First-principles data

1. Cu3S8 (R-3): DFT (PBEsol) net magnetization 0.0 μ_B/atom
2. Nb3TeCl7 (P-3m1): r2SCAN+rVV10 with independent particles and HSE06's gap IPA optical dielectric constant 6.65, spread of the absorption onset energy E_onset between polarisations 0.09 eV, theoretical maximum solar cell efficiency for a film 500 nm thick 23.6 %, absorption coefficient at 589 nm 0.24 per μm